First-principles data

At the optB86b-vdW on r2SCAN geometries level, substitutional gallium on the nitrogen site (GaN) in TaN (tantalum mononitride) (P-62m) (rich limits from the elemental reference phases or the onset of spontaneous vacancy formation, neglecting secondary compound phases) (remark: not checked against measurements; may not be converged with the cell's size) shows a solution energy (Ta-rich, Ga from bulk Ga) of 5.11 eV and a solution energy (N-rich, Ga from bulk Ga) of 7.79 eV. According to RPBE on r2SCAN geometries, substitutional germanium on the carbon site (GeC) in ZrC (zirconium monocarbide) (Fm-3m) (rich limits from the elemental reference phases or the onset of spontaneous vacancy formation, neglecting secondary compound phases) (remark: not checked against measurements) has a solution energy (Zr-rich, Ge from bulk Ge) of 1.85 eV and a solution energy (C-rich, Ge from bulk Ge) of 2.72 eV. According to r²SCAN, substitutional niobium on the silicon site (NbSi) in IrSi (iridium monosilicide) (Pnma) (rich limits from the elemental reference phases or the onset of spontaneous vacancy formation, neglecting secondary compound phases) (remark: not checked against measurements) has a solution energy (Ir-rich, Nb from bulk Nb) of -0.06 eV and a solution energy (Si-rich, Nb from bulk Nb) of 1.40 eV. According to optB86b-vdW on r2SCAN geometries, substitutional zinc on the hafnium site (ZnHf) in HfC (hafnium monocarbide) (Fm-3m) (rich limits from the elemental reference phases or the onset of spontaneous vacancy formation, neglecting secondary compound phases) (remark: not checked against measurements) has a solution energy (Hf-rich, Zn from bulk Zn) of 5.86 eV and a solution energy (C-rich, Zn from bulk Zn) of 4.44 eV. At the PBEsol on r2SCAN geometries level, one additional Ni atom in an amorphous SiOₓ network with x = 1.75 (charge state +2, E_F at midgap, averaged over the lowest-energy site of each cell) (remark: not checked against measurements; the glass is a bond-switching model) shows a solution energy (against bulk Ni) of 6.11 eV and a solution energy (against a free Ni atom) of 0.65 eV. According to optB86b-vdW on r2SCAN geometries, interstitial calcium (Ca_i) in Ta4N5 (I4/m) (remark: not checked against measurements) has a solution energy (against bulk Ca) of -0.09 eV. At the r²SCAN level, substitutional scandium (ScRe) in Re (rhenium) (P6_3/mmc) (remark: not checked against measurements) shows a solution energy (against bulk Sc) of 1.16 eV. At the r2SCAN+rVV10 level, one CO molecule in GeSe2 in the amorphous state (lowest-energy site in one cell, centered 3.63 Å from the nearest atom of the pristine glass, shortest contact C–Se 3.45 Å) (remark: not checked against measurements; a learned potential made the glass) shows a solution energy (from the free gas, negative if bound) of -0.27 eV and a zero-point correction to the solution energy of 0.02 eV. At the PBEsol on rescaled r2SCAN geometries level, interstitial chlorine (Cl_i) in TiC (titanium monocarbide) (Fm-3m) (lowest-energy site, Cl referenced to gas-phase Cl2) (remark: not checked against measurements; the lowest interstitial has a host atom off its site, which may take a high barrier to reach) shows a solution energy (without zero-point energy) of 3.32 eV and a solution energy (with zero-point energy from r2SCAN) of 3.37 eV. At the PBE0-D3(BJ) on r2SCAN+rVV10 geometries level, one Ne atom in amorphous Al2SiO5 (at one cell's lowest site, centred 2.62 Å from the nearest atom of the undisturbed glass, closest contact Ne to O 2.66 Å) (remark: not checked against measurements; a learned potential made the glass) shows a solution energy (from the free gas, negative if bound) of 0.01 eV. At the RPBE on r2SCAN geometries level, an Ge atom dissolved interstitially in amorphous Ti47N33O20 (relaxed from the largest voids, site-averaged) (remark: not checked against measurements; a learned potential made the glass) shows a solution energy (against bulk Ge) of 1.80 eV. According to PBEsol on r2SCAN geometries, substitutional calcium on the ruthenium site (CaRu) in RuAl (ruthenium aluminide) (Pm-3m) (rich limits from the elemental reference phases or the onset of spontaneous vacancy formation, neglecting secondary compound phases) (remark: not checked against measurements) has a solution energy (Ru-rich, Ca from bulk Ca) of 2.37 eV and a solution energy (Al-rich, Ca from bulk Ca) of 1.11 eV. According to DD-PBE0 on r2SCAN geometries, Pt interstitial in hydrogenated amorphous silicon nitride (a-SiN:H, 20 at.% H) (charge state q = 0, lowest-energy site per supercell, averaged over supercells) (remark: not checked against measurements; the glass is a bond-switching model; the glass settled further in some cells) has a solution energy (against a free Pt atom) of -4.69 eV. According to r²SCAN, Li on Si's site in NbSi2 (P6222) (remark: not checked against measurements) has a solution energy (against bulk Li and bulk Si) of 1.17 eV. At the RPBE on r2SCAN geometries level, interstitial iron (Fe_i) in CoSi2 (cobalt disilicide) (Fm-3m) (remark: not checked against measurements) shows a solution energy (against bulk Fe) of -0.59 eV. According to optB86b-vdW on r2SCAN geometries, substitutional gallium on the titanium site (GaTi) in TiSi (titanium monosilicide) (Pnma) (rich limits from the elemental reference phases or the onset of spontaneous vacancy formation, neglecting secondary compound phases) (remark: not checked against measurements) has a solution energy (Ti-rich, Ga from bulk Ga) of 3.59 eV and a solution energy (Si-rich, Ga from bulk Ga) of 2.04 eV. According to r²SCAN, an extra Ir atom in amorphous silicon oxycarbide with 9% C and no H (charge +1, Fermi level at mid-gap, mean over cells' lowest sites) (remark: not checked against measurements; the glass is a bond-switching model) has a solution energy (against bulk Ir) of 3.77 eV and a solution energy (against a free Ir atom) of -3.33 eV. At the optB86b-vdW on r2SCAN geometries level, Au on C's site in WC (P-6m2) (remark: not checked against measurements) shows a solution energy (against bulk Au and diamond) of 9.67 eV. At the r²SCAN level, an Ir atom dissolved interstitially in amorphous Zn2SiO4 (charge state -1, E_F at midgap, averaged over the lowest-energy site of each cell) (remark: not checked against measurements; a learned potential made the glass) shows a solution energy (against bulk Ir) of 4.10 eV and a solution energy (against a free Ir atom) of -3.01 eV. According to RPBE on rescaled r2SCAN geometries, B at a vacancy trap on the Si sublattice of Pd2Si (palladium silicide) (P-62m) (lowest-energy Si site, B with 9 Pd neighbours, incl. vacancy formation energy, μ(B) from α-B (rhombohedral), μ(Si) from elemental Si) (remark: not checked against measurements) has a solution energy (without zero-point energy) of 1.74 eV. At the PBEsol on r2SCAN geometries level, substitutional titanium on the silicon site (TiSi) in Ni2Si (dinickel silicide) (Pnma) (remark: not checked against measurements) shows a solution energy (against bulk Ti and bulk Si) of 0.70 eV. At the PBEsol on r2SCAN geometries level, an Ir atom dissolved interstitially in amorphous Ga2O3 (charge state +3, E_F at midgap, averaged over the lowest-energy site of each cell) (remark: not checked against measurements; a learned potential made the glass; the glass settled further in some cells) shows a solution energy (against bulk Ir) of 1.16 eV and a solution energy (against a free Ir atom) of -7.22 eV. At the rev-vdW-DF2 on r2SCAN+rVV10 geometries level, one Ne atom in HfAl2O5 in the amorphous state (lowest-energy site in one cell, centered 2.23 Å from the nearest atom of the pristine glass, shortest contact Ne–O 2.37 Å) (remark: not checked against measurements; a learned potential made the glass) shows a solution energy (from the free gas, negative if bound) of 0.94 eV. At the PBEsol on r2SCAN geometries level, substitutional niobium on the zirconium site (NbZr) in ZrN (zirconium mononitride) (Fm-3m) (remark: not checked against measurements) shows a solution energy (against bulk Nb and bulk Zr) of 1.52 eV. According to HSE06 on r2SCAN geometries, an La atom dissolved interstitially in amorphous Si4O5N2 (charge state +2, E_F at midgap, averaged over the lowest-energy site of each cell) (remark: not checked against measurements; a learned potential made the glass; charge or spin leaves the guest in some cells) has a solution energy (against a free La atom) of -5.05 eV. According to RPBE on rescaled r2SCAN geometries, Cl at a vacancy trap on the Co sublattice of CoSi (cobalt monosilicide) (P2_13) (Cl coordinated by 5 Si and 2 Co, vacancy formation energy included, Cl from HCl releasing H2, removed Co referenced to elemental Co) (remark: not checked against measurements) has a solution energy (without zero-point energy) of 7.22 eV and a solution energy (with zero-point energy from r2SCAN) of 7.22 eV. According to rev-vdW-DF2 on r2SCAN+rVV10 geometries, one Ne atom in SnO2 in the amorphous state (lowest-energy site in one cell, centered 1.49 Å from the nearest atom of the pristine glass, shortest contact Ne–O 2.38 Å) (remark: not checked against measurements; a learned potential made the glass; bonds of the glass change) has a solution energy (from the free gas, negative if bound) of 0.94 eV. According to r²SCAN, substitutional manganese on the iridium site (MnIr) in IrAl (Pm-3m) (remark: not checked against measurements; the ideal crystal is unstable in this method; may not be converged with the cell's size) has a solution energy (against bulk Mn and bulk Ir) of 0.91 eV. According to r²SCAN, Cl at a vacancy trap on the C sublattice of Mo2C (dimolybdenum carbide) (Pbcn) (Cl coordination: 6 Mo, incl. E_f(V_C) vs. elemental C, Cl source: HCl, H2 released) (remark: not checked against measurements) has a solution energy (without zero-point energy) of 5.41 eV and a solution energy (with zero-point energy) of 5.42 eV. According to r²SCAN, P at a vacancy trap on the Si sublattice of TiSi2 (titanium disilicide) (Cmcm) (energetically preferred Si site, 2 Si and 6 Ti around P, vacancy creation energy counted, P supplied by PH3 giving off H2, removed Si transferred to its elemental reservoir) (remark: not checked against measurements) has a solution energy (without zero-point energy) of -0.06 eV and a solution energy (with zero-point energy) of -0.24 eV. According to PBEsol on r2SCAN geometries, substitutional osmium on the tungsten site (OsW) in W2C (tungsten semicarbide) (P-31m) (rich limits from the elemental reference phases or the onset of spontaneous vacancy formation, neglecting secondary compound phases) (remark: not checked against measurements) has a solution energy (W-rich, Os from bulk Os) of 1.17 eV and a solution energy (C-rich, Os from bulk Os) of 1.06 eV. At the RPBE on r2SCAN geometries level, Sn on Ta's site in Ta2C (P-3m1) (remark: not checked against measurements) shows a solution energy (against bulk Sn and bulk Ta) of 3.37 eV.